When wurtzite-structure AlN with 8.33% of its cation sites occupied by Gd ((0001) film at 0% biaxial strain, one quasi-random Al44Gd4N48 cell, uniform polarization reversal through the layered hexagonal structure) is calculated with DFT-PBEsol, the switched charge density along c divided by two (P_s) is 126.2 μC cm⁻². We ran rev-vdW-DF2 on the NH3 adsorbate on the Mo(110) slab with a pre-existing adlayer of 2.3 Cp rings/nm² (1.75 nm² cell) and found that its net adsorbate charge (Bader partitioning of the electron density) is 0.03 e, its change in work function due to adsorption is -0.10 eV and its ω_max of the adsorbate (harmonic) is 3426 cm-1.